DFT results

rhombohedral Mo3S4 (space group R-3), [11-20]–[0001] shear strain: +1.5%
functional: HSE06
computed electronic band gap: 0.00 eV
lab value: unstrained Mo3S4 (Mo6PbS8 type, R-3): band gap 0 eV (a metal, no gap)